formula	case	method	remark	binding energy E$_b$ of the fluorine 1s level with respect to the vacuum level of the surface without adsorbates (calibrated to one measured line) [eV]
F-covered Si(100)-p(2×1) with all dimers doubly occupied (one F per dimer Si)	surface F atom (bonded to Si, and to Al of the adsorbate; 0.1 Å above the adsorbate-free surface's top heavy atom) beside reacted AlEt3 (split into C4H10AlF (with F from the slab, on F) and C2H5 (on Si)), adsorbed at an areal density of 0.85/nm²	r2SCAN ΔSCF on r2SCAN+rVV10 geometries	its lab check passed, but had no case like this; other products may be lower	692.91